{"compound": "Pd₃TeSe₃", "space_group": "#8", "method": "r2SCAN+SOC", "remark": "doubtful: it includes the strain energy of another functional's geometry", "formation energy [eV atom⁻¹]": -0.31}
{"compound": "BaPtBi₃ intermetallic", "space_group": "#31", "system": "(010) slab, slab thickness = 13.1 Å", "method": "DFT-PBEsol", "workfunction [eV]": 3.24}
{"compound": "CoCuAl2", "space_group": "Fm-3m", "method": "DFT-PBEsol", "compression modulus [GPa]": 161}
{"compound": "rock-salt GaN", "space_group": "Fm-3m", "system": "Na substituting for Ga, 1 in 27", "method": "hybrid DFT (HSE06)", "remark": "doubtful: it includes the strain energy of another functional's geometry", "substitution energy [eV]": 3.55}
{"compound": "Nb₆Mo₅Rh intermetallic", "space_group": "#71", "system": "(001) slab, slab thickness = 13.5 Å", "method": "DFT (r2SCAN)", "average nearest-neighbor distance [Å]": 2.728, "geometric slab thickness excluding atomic radii [Å]": 11.24, "shortest interatomic distance [Å]": 2.687}
{"compound": "MgPd₆Ga₈ intermetallic", "space_group": "#148", "system": "(0001) slab, slab thickness = 10.3 Å", "method": "DFT (r2SCAN)", "workfunction [eV]": 4.52}
{"compound": "rock-salt ScSe", "system": "Re_Sc center, 25% Re-doped", "method": "HISS", "mean density of states in a window of roughly ±0.4 eV centred on E_F [states/eV per atom]": 0.448}
{"compound": "ordered GaTe₀.₁₂₅Se₀.₆₂₅S₀.₂₅", "space_group": "#1", "method": "HSE06+D3(BJ)", "calculated maximum gap around the Fermi energy [eV]": 1.385, "calculated electronic gap between occupied and empty levels [eV]": 1.385}
{"compound": "Mg₃Y₂Si₃N₈", "space_group": "#6", "method": "M05", "calculated maximum gap around the Fermi energy [eV]": 3.523, "calculated electronic gap between occupied and empty levels [eV]": 3.523}
{"compound": "Co₂AlSi₂ (cobalt aluminum silicide)", "space_group": "#164", "system": "Mo_Co center, 8.33% Mo-doped", "method": "DFT (r2SCAN)", "mean density of states in a window of roughly ±0.4 eV centred on E_F [states/eV per atom]": 0.381}
{"compound": "ordered In₀.₄Ga₀.₆As₀.₈Sb₀.₂", "space_group": "#22", "system": "Mg_In center, on 1 of 6 sublattice sites", "method": "DFT (r2SCAN)", "substitution energy [eV]": -0.27}
{"compound": "B2 RhZn", "system": "(110) slab, slab thickness = 14.7 Å", "method": "DFT-PBEsol", "surface energy γ [J/m2]": 2.00}
{"compound": "Nb2Mo3", "space_group": "P4/mmm", "system": "(110) surface, 9.0 Å film", "method": "MS1", "remark": "doubtful: it includes the strain energy of another functional's geometry", "surface energy γ [J/m2]": 2.79}
{"compound": "ordered In₀.₆Ga₀.₄As₀.₄Sb₀.₆", "space_group": "#5", "method": "DFT (r2SCAN)", "remark": "doubtful: the gap is so narrow that the bands may be crossed or inverted", "calculated band gap E_g [eV]": 0.14}
{"compound": "AgAlSiTe2Se2", "space_group": "C2", "method": "DFT (r2SCAN)", "V/N [Å³/atom]": 28.0}
{"compound": "SrCa₅Zn₆ intermetallic", "space_group": "#12", "method": "DFT (r2SCAN)", "lattice constant a [Å]": 5.258, "lattice parameter b [Å]": 15.77, "c-axis lattice parameter [Å]": 7.275}
{"compound": "L12 Pt₃Ag", "space_group": "#221", "system": "(311) slab, slab thickness = 5.9 Å", "method": "hybrid DFT (HSE06)", "mean density of states in a window of roughly ±0.2 eV centred on E_F [states/eV per atom]": 0.672}
{"compound": "PS2", "space_group": "P-3m1", "method": "PBEsol+D3(BJ)", "V/N [Å³/atom]": 16.3}
{"compound": "Y5Ge3", "space_group": "P63/mcm", "system": "neutral Y interstitial, 32-atom cell", "method": "DFT (r2SCAN)", "mean density of states in a window of roughly ±0.4 eV centred on E_F [states/eV per atom]": 0.678}
{"compound": "VSi₂ (vanadium silicide)", "space_group": "#153", "system": "Zr_V center, on 1 of 9 sublattice sites", "method": "DFT-PBEsol", "substitution energy [eV]": 0.54}
{"compound": "Ba₃LaAu₄ intermetallic", "space_group": "#123", "system": "neutral Au_La center, 32 atoms/cell", "method": "MS1", "mean density of states in a window of roughly ±0.4 eV centred on E_F [states/eV per atom]": 0.718}
{"compound": "ordered Ge₀.₈Sn₀.₁Si₀.₁", "space_group": "#8", "method": "DFT (r2SCAN)", "hole effective mass m_h* harmonically averaged over directions [m_e]": 0.048, "mixing enthalpy with respect to C2/m Ge₄Si and C2/m Ge₄Sn [meV atom⁻¹]": 11.04}
{"compound": "K₂ScRuO₆ (potassium scandium ruthenium oxide)", "space_group": "#225", "system": "Ba_K center, on 1 of 8 sublattice sites", "method": "mBEEF", "remark": "doubtful: it includes the strain energy of another functional's geometry", "substitution energy [eV]": -4.03}
{"compound": "K₂CuO₂ (potassium copper oxide)", "space_group": "#139", "system": "(110) slab, slab thickness = 10.9 Å", "method": "hybrid DFT (HSE06)", "valence band maximum below the vacuum level [eV]": 4.64}
{"compound": "scheelite-type ScVO₄", "system": "neutral Vac_O center, 24-atom supercell, referenced to the pure elements", "method": "DFT-PBEsol", "defect formation enthalpy ΔH_f [eV]": 4.66}
{"compound": "Fe₂ZnAl intermetallic", "space_group": "#119", "method": "hybrid DFT (HSE06)", "calculated band gap E_g [eV]": 0.00}
{"compound": "PbO2", "space_group": "Pnma", "system": "Hf substituting for Pb, 1 in 8", "method": "HSE12s", "remark": "doubtful: the average over energy may be far from the value at the Fermi level itself, and can even change the other way", "mean density of states in a window of roughly ±0.4 eV centred on E_F [states/eV per atom]": 0.011}
{"compound": "Cd₄SnS₃Te₂", "space_group": "#160", "system": "(11-20) slab, slab thickness = 4.1 Å", "method": "hybrid DFT (HSE06)", "calculated band gap E_g [eV]": 2.75}
{"compound": "SiN₂", "space_group": "#205", "system": "Mg_Si center, on 1 of 16 sublattice sites", "method": "hybrid DFT (HSE06)", "calculated maximum gap around the Fermi energy [eV]": 6.099, "calculated electronic gap between occupied and empty levels [eV]": 0.000}
{"compound": "tetragonal PbTiO₃", "space_group": "#99", "system": "Cu_Ti center, on 1 of 8 sublattice sites", "method": "DFT (r2SCAN)", "remark": "doubtful: the moment doesn't fit the electron count, so bands are partly filled on this k-mesh", "calculated maximum gap around the Fermi energy [eV]": 1.603, "calculated electronic gap between occupied and empty levels [eV]": 0.000}
{"compound": "ZrTaN₃ (zirconium tantalum nitride)", "space_group": "#62", "system": "(100) slab, slab thickness = 5.7 Å", "method": "DFT-PBEsol", "valence band maximum below the vacuum level [eV]": 5.64}
{"compound": "YSc₂Sb₃ (yttrium scandium antimonide)", "space_group": "#139", "method": "SevenNet-0 (machine-learned potential)", "formation energy [eV atom⁻¹]": -1.02}